Computed values

Ti3VC3 in Cmcm, orthorhombic, (001) surface plane, 10.8 Å film by r2SCAN -> average nearest-neighbour interatomic distance 2.018 angstrom, distance between the top and bottom atomic planes of the slab 8.924 angstrom, closest atom–atom distance 1.925 angstrom
WRh2Co, (100) film, about 8 Å thick ({0001} on the underlying hexagonal axes), with Mo for the outermost Co by PBEsol -> average nearest-neighbour interatomic distance 2.563 angstrom, height difference Δz between the highest and lowest atoms 6.548 angstrom, substituent–host nearest-neighbor distance in the film 2.593 angstrom
Mg3La4Co2 in P2/m, monoclinic, (110) surface plane, 6.6 Å film by r2SCAN -> average nearest-neighbour interatomic distance 2.534 angstrom, distance between the top and bottom atomic planes of the slab 5.830 angstrom, closest atom–atom distance 2.156 angstrom
Ir2Co2NiAl5 in P2/m, (110) surface, 10.6 Å film by r2SCAN -> average nearest-neighbour interatomic distance 2.433 angstrom, distance between the top and bottom atomic planes of the slab 9.796 angstrom, closest atom–atom distance 2.308 angstrom
PtAg2Cu3 in R3m, rhombohedral, (11-20) surface plane, 5.4 Å film by r2SCAN -> average nearest-neighbour interatomic distance 2.515 angstrom, distance between the top and bottom atomic planes of the slab 4.316 angstrom, closest atom–atom distance 2.411 angstrom
Sc3GaN4 in C2/m, (010) surface, 6.2 Å film by HSE06 -> average nearest-neighbour interatomic distance 1.993 angstrom, distance between the top and bottom atomic planes of the slab 4.987 angstrom, closest atom–atom distance 1.857 angstrom
MgZrRh in Pnma, orthorhombic, (001) surface plane, 8.2 Å film by r2SCAN -> average nearest-neighbour interatomic distance 2.582 angstrom, distance between the top and bottom atomic planes of the slab 7.968 angstrom, closest atom–atom distance 2.508 angstrom
tricopper germanide (Cu3Ge) in P6_3/mmc, hexagonal, (0001) surface plane, 12.5 Å film by r2SCAN -> average nearest-neighbour interatomic distance 2.558 angstrom, distance between the top and bottom atomic planes of the slab 10.67 angstrom, closest atom–atom distance 2.536 angstrom
Sr2Ca2Mg in I4/mmm, tetragonal, (100) surface plane, 6.2 Å film by PBEsol -> average nearest-neighbour interatomic distance 3.649 angstrom, distance between the top and bottom atomic planes of the slab 4.168 angstrom, closest atom–atom distance 3.559 angstrom
tin(IV) oxide (SnO2) in Pnma, orthorhombic, (001) surface plane, 11.3 Å film by HSE06 -> average nearest-neighbour interatomic distance 2.057 angstrom, distance between the top and bottom atomic planes of the slab 11.04 angstrom, closest atom–atom distance 1.946 angstrom
ordered Ta1.5Nb0.5Mn, thin (110)-oriented layer, about 9 Å thick ({110} on the underlying cubic axes), with Re for the outermost Mn by PBEsol -> average nearest-neighbour interatomic distance 2.645 angstrom, height difference Δz between the highest and lowest atoms 6.991 angstrom, substituent–host nearest-neighbor distance in the film 2.584 angstrom
RbVBr3 in P63/mmc, (10-10) surface, 12.7 Å film by r2SCAN -> average nearest-neighbour interatomic distance 2.830 angstrom, distance between the top and bottom atomic planes of the slab 10.70 angstrom, closest atom–atom distance 2.630 angstrom